| Formula | Space group | System | Theory | Result |
|---|---|---|---|---|
| RbMnO₄ | #62 | (001) surface plane, t_film = 3.8 Å | HSE12s | computed E_g^dir 3.875 eV |
| Pt2AuZn7 | P3m1 | (11-20) surface, 6.4 Å film | r²SCAN | specific surface energy 0.98 J/m² |
| Ag2Cu3 | R-3m | (10-11) surface, 7.0 Å film | vdW-DF-cx | workfunction 4.25 eV |
| Ca5MgTe6 | C2/m | - | SevenNet-l3i5 (machine-learned potential) | E_form -1.50 eV/atom |
| FeIr₃ | #123 | - | LDA | near-Fermi-level density of states (DOS, window half-width ≈ 0.4 eV) 1.153 states/eV per atom; largest local spin magnetic moment μ_spin 1.574 μB |
| AlB₂PAs₂ | #44 | neutral vacancy on the As sublattice, periodic cell with 30 atoms | r²SCAN | average nearest-neighbor outward relaxation at the defect site 0.244 Å; largest host-atom relaxation distance 0.508 Å |
| SrHOBr | #12 | (010) surface plane, t_film = 8.5 Å | PBEsol | electron affinity (EA) 1.85 eV |
| FeIr₂ | #164 | (112̄0) surface plane, t_film = 5.3 Å | MACE-MPA-0 (machine-learned potential) | specific surface energy 2.77 J/m² |